Compound & Case & Functional & Remark & Result \\
\hline
clean (110) facet of Mo & reaction C4H9S* → C4H9* + S* at a full inhibitor layer of butanethiol (bound by BuSH → C4H9S* + ½ H2; 5.9 per nm²), 1.54 nm² surface unit cell & rev-vdW-DF2//r2SCAN+rVV10 & r2SCAN+rVV10 missed its lab check on layers' densities and losses; the products may lie far above their lowest places & reaction energy to the adsorbed products -0.23 eV \\
clean (0001) facet of Ru & reaction Hf(MeCp)2Me(OMe) → C14H19HfO* + H* (by C-H scission; Hf(MeCp)2Me(OMe) = methoxo(methyl)bis(methylcyclopentadienyl)hafnium), 1.01 nm² surface unit cell & RPBE//r2SCAN+rVV10 & not checked against measurements; other bonds change too & ΔEr for forming the adsorbed products from the non-interacting reactants 0.65 eV \\
Si(100)-(2×1), with one Cl on each dimer atom & reaction RuCp2 → Ru(C5H5)* + C5H5* (opening one of the surface's Si-Si bonds; RuCp2 = bis(cyclopentadienyl)ruthenium), 1.18 nm² cell & HSE06-D3(BJ)//r2SCAN+rVV10 & not checked against measurements & ΔEr for forming the adsorbed products from the non-interacting reactants 2.90 eV \\
TiN(111) slab with F adatoms filling all the positions that would continue the N sublattice & reaction MoOCl4 → MoCl4* + O* (in which further bonds part too), 0.93 nm² surface unit cell & optB88-vdW//r2SCAN+rVV10 & not checked against measurements; other bonds change too; the path was followed in a higher electronic state & reaction energy to the adsorbed products relative to the separated reactants (annealed surface) -2.13 eV \\